Computed values

a free-standing (-101) film of 8 cation layers cut from monoclinic (P21/c) HfO2, with 1 H2O taken up on each face per 35 Å² cell; r2SCAN+rVV10 (remark: not checked against measurements); ⟨d_bond⟩ in cation layer 1 from the surface (both faces averaged): 2.084 Å; ⟨d_bond⟩ in cation layer 2 from the surface (both faces averaged): 2.125 Å; ⟨d_bond⟩ in cation layer 3 from the surface (both faces averaged): 2.126 Å; ⟨d_bond⟩ in cation layer 4 from the surface (both faces averaged): 2.125 Å